First-principles data

At the r²SCAN+rVV10 level, orthorhombic ScSe5 (space group Cmcm) shows a density of states at the Fermi energy of 0.22 per eV per atom.
At the r2SCAN level, rhombohedral Bi6SbO12 (space group R-3) shows a density of states at the Fermi energy of 0.49 per eV per atom.
According to r2SCAN, NiCuAl (space group Cmcm) has a density of states at the Fermi energy of 0.26 per eV per atom.
According to r2SCAN, tetragonal Mn2Fe (space group I4/mmm) has a density of states at the Fermi energy of 0.72 per eV per atom.
At the r2SCAN level, monoclinic PtCu5 (space group Cm) shows a density of states at the Fermi energy of 0.32 per eV per atom.
At the r2SCAN level, orthorhombic CaPdAu (space group Imma) shows a density of states at the Fermi energy of 0.29 per eV per atom.
According to r2SCAN, cubic Laves phase CeOs2 has a density of states at the Fermi energy of 0.90 per eV per atom.
At the r2SCAN level, cubic YMgAgCd (space group F-43m) shows a density of states at the Fermi energy of 0.46 per eV per atom.
At the r2SCAN level, Ca2HfRuO6 (space group P21/c) shows a density of states at the Fermi energy of 0.082 per eV per atom.
According to r²SCAN+U, monoclinic CoMn4O8 (space group C2/m) has a density of states at the Fermi energy of 0.017 per eV per atom.
According to r2SCAN, orthorhombic Mo3Rh5 (space group Cmmm) has a density of states at the Fermi energy of 0.77 per eV per atom.
At the r2SCAN level, orthorhombic Sr2AuGeSi2 (space group Fmmm) shows a density of states at the Fermi energy of 0.11 per eV per atom.